First-principles data

Pd2Sn2TiZr (space group P-4m2) by RPBE (remark: doubtful: it includes the strain energy of another functional's geometry) -> mixing energy relative to TiPdSn and ZrPdSn in the F-43m structure 10.58 meV atom⁻¹
C2HfSi (space group R3m), V(Hf)^{×}, calculated in a cell of 28 atoms by DFT (PBEsol) -> cell spin magnetic moment 2 μ_B, largest single-site spin moment (m_max) 0.230 μ_B
NaMnP (space group P4/nmm), (100) surface, 3.8 Å film by DFT (PBE) -> WF 3.0 eV
AlMn2Zn(1 1 0) slab (space group P4/mmm), 3.8 Å thick film by DFT (PBEsol) -> average DOS within approximately ±0.2 eV of the Fermi level 1.017 states/eV per atom, spin polarization around the Fermi energy -51.51 %, largest single-site spin moment (m_max) 3.247 μ_B
Cu2HfP2 (space group P-3m1), (0001) surface, 6.1 Å film by DFT (PBEsol) -> surface energy 0.8 J/m2
1T-Se2Ti, free-standing 2D crystal, number of layers: 1 by r2SCAN+D3(BJ) -> average DOS within approximately ±0.2 eV of the Fermi level 0.270 states/eV per atom
WMo3Se6Te2 (space group Pm) by SevenNet-l3i5+D3(BJ) (machine-learned potential) -> arithmetic mean of the Voigt and Reuss shear moduli 17.54 GPa, VRH Young's modulus 46.97 GPa, Hill-averaged Poisson ratio 0.339
GeN2OSi (space group P2_1) by DFT (PBEsol) -> atomic volume 13 Å^3/atom
C2SiSn (space group P-6m2) by DFT-LDA -> atomic volume 16 Å^3/atom
2H-Br2La, free-standing 2D crystal, number of layers: 1 by PBE+D3(BJ) -> mean nearest-neighbour (NN) spacing 3.044 Å, thickness t measured between outermost atomic centres 3.859 Å, lattice parameter along the a axis 4.077 Å
HfSe4Sn (space group P2/m) by DFT (r2SCAN) (remark: doubtful: it includes the strain energy of another functional's geometry) -> mixing energy relative to SnSe2 and HfSe2 in the P-3m1 structure 55.10 meV atom⁻¹
PdSe (space group P-3m1), V(Pd)^{×}, Se-rich limit, 36-atom supercell by PET-MAD-S 1.6 (machine-learned potential) -> ΔEf -0.4 eV